Within r2SCAN, Ba$_2$ScBiO$_6$ [R$\bar{3}$] is found to have a ΔE$_f$ of -2.71 eV per atom.
SrMgNiPdSi$_2$ [P2/m] was studied in MS-PBEl (remark: doubtful: it includes the strain energy of another functional's geometry), where its ΔE$_f$ equals -0.53 eV per atom.
Cs2PtTe2 [Immm] was studied in vdW-DF (remark: doubtful: it includes the strain energy of another functional's geometry), where its ΔE$_f$ equals -0.90 eV per atom.
Within PET-OMat-S (machine-learned potential), Y$_2$Pt$_5$Si$_2$ [P4/mmm] is found to have a ΔE$_f$ of -1.10 eV per atom.
TaNbPt8 [Cmmm] was studied in PBEsol, where its ΔE$_f$ equals -0.36 eV per atom.
Within PET-OMat-S (machine-learned potential), Sc$_2$Al$_3$BN$_6$ [R3] is found to have a ΔE$_f$ of -1.33 eV per atom.
Within PBEsol, ordered HgS$_{0.6}$Se$_{0.4}$ [Cm] is found to have a ΔE$_f$ of -0.18 eV per atom.
Mg$_2$MoInO$_6$ [R3] was studied in SCAN (remark: doubtful: it includes the strain energy of another functional's geometry), where its ΔE$_f$ equals -2.40 eV per atom.
Within PBEsol, RuCo$_3$Ni$_4$Ge$_4$ [P3m1] is found to have a ΔE$_f$ of -0.21 eV per atom.
Within HSE06, ordered Ga$_{0.625}$Al$_{0.375}$P$_{0.125}$Sb$_{0.875}$ [Pmm2] (remark: doubtful: it includes the strain energy of another functional's geometry) is found to have a ΔE$_f$ of -0.27 eV per atom.
Within r2SCAN, Ti$_5$C$_3$P$_2$ [R$\bar{3}$m] is found to have a ΔE$_f$ of -1.15 eV per atom.
BaCdH$_4$F$_8$ [F222] was studied in HSE06, where its ΔE$_f$ equals -2.35 eV per atom.
Ag$_3$CuY$_4$Te$_8$ [P$\bar{4}$] was studied in PBEsol, where its ΔE$_f$ equals -0.66 eV per atom.
Within PBEsol, Ca$_2$ZrTaO$_6$ [Fm$\bar{3}$m] is found to have a ΔE$_f$ of -3.02 eV per atom.
Within PBEsol, GdScPb [I4/mmm] is found to have a ΔE$_f$ of -0.53 eV per atom.
ScGa2AlN4 [Pmm2] was studied in PET-OMat-S (machine-learned potential), where its ΔE$_f$ equals -0.98 eV per atom.
CoIr$_4$Fe$_3$ [I4/mmm] was studied in rev-vdW-DF2 (remark: doubtful: it includes the strain energy of another functional's geometry), where its ΔE$_f$ equals -0.02 eV per atom.
Within LAK, Ru$_4$IrPtNi$_2$Al$_8$ [Fmm2] (remark: doubtful: it includes the strain energy of another functional's geometry) is found to have a ΔE$_f$ of -0.86 eV per atom.
Sr$_3$Mg$_2$Li$_2$As$_4$ [P$\bar{3}$m1] was studied in LDA (remark: doubtful: it includes the strain energy of another functional's geometry), where its ΔE$_f$ equals -1.04 eV per atom.
Within rMS-RPBEl, Sc4FeCo3 [P4/mmm] is found to have a ΔE$_f$ of -0.24 eV per atom.
Within LDA, Hf$_2$FeCo [P4/mmm] (remark: doubtful: it includes the strain energy of another functional's geometry) is found to have a ΔE$_f$ of -0.41 eV per atom.
Within PBEsol, Sr$_4$BiSbBr$_2$ [P2$_1$/m] is found to have a ΔE$_f$ of -1.46 eV per atom.
ordered Ge$_{0.75}$Sn$_{0.25}$C [Pm] was studied in LDA (remark: doubtful: it includes the strain energy of another functional's geometry), where its ΔE$_f$ equals 0.88 eV per atom.
Within r2SCAN, PbCd4Te5 [Imm2] is found to have a ΔE$_f$ of -0.49 eV per atom.
BaZn$_2$O$_3$ [Immm] was studied in SevenNet-l3i5 (machine-learned potential), where its ΔE$_f$ equals -1.79 eV per atom.
TiRhP [Pnma] was studied in r2SCAN+SOC (remark: doubtful: it includes the strain energy of another functional's geometry), where its ΔE$_f$ equals -1.25 eV per atom.
Ti$_6$Co$_5$Cu [Immm] was studied in PBEsol, where its ΔE$_f$ equals -0.35 eV per atom.
HfGa$_2$ [Cmcm] was studied in PBEsol, where its ΔE$_f$ equals -0.42 eV per atom.
Within PBEsol, BaAu$_2$ [P6/mmm] is found to have a ΔE$_f$ of -0.69 eV per atom.
Fe$_7$Co [R$\bar{3}$m] was studied in PBEsol, where its ΔE$_f$ equals 0.00 eV per atom.
Within PBEsol, Fe3AlSn2 [P6/mmm] is found to have a ΔE$_f$ of -0.10 eV per atom.
UAsSe [I4/mmm] was studied in SevenNet-l3i5 (machine-learned potential), where its ΔE$_f$ equals -0.96 eV per atom.